At the RPBE-D3//r²SCAN+rVV10 level, InMe3 adsorbed on 4H-SiC(0001), with one H on each top Si atom (coverage 1.02 per nm², intact) (remark: not checked against measurements) shows an adsorption energy (negative if bound) of -0.42 eV. According to rev-vdW-DF2, the reaction CHCHCCHCHC* + O* → CCHCHCCHC* + OH* on the Ru(10-11) surface has a C-H distance in the transition state (breaking bond) of 1.38 Å, a H-O distance in the transition state (forming bond) of 1.33 Å, a magnitude of the transition state's imaginary frequency (rigid slab) of 1594 cm-1, a net Bader charge on the adsorbate in the transition state of -1.93 e and a zero-point correction to the forward barrier of -0.13 eV. According to r²SCAN+rVV10, a 3-atom W cluster on bare GaAs(110) (lowest form found, including any reaction with the surface) (remark: this method missed its lab check; it reacts with the surface, and a lower structure may well be missing) has a binding energy per atom against isolated adatoms (positive if bound) of 1.67 eV, an energy per atom relative to the bulk metal of 2.66 eV and a binding energy per atom against free atoms (positive if bound) of 5.69 eV. At the DFT (r2SCAN) level, an O atom (bonded to 3 In and 1 Ga; 3.43 Å from the defect) at interstitial H (charge +1; as a hydroxyl; nearest metals In at 2.6 Å, In at 2.6 Å, In at 2.9 Å, In at 3.2 Å and Ga at 3.4 Å) in a-In-Ga-O (cation ratio In:Ga = 2:1) (remark: such values missed their lab check; a learned potential made the glass) shows a quadrupole coupling C_Q of ¹⁷O of -2.38 MHz and a field-gradient asymmetry η of 0.05.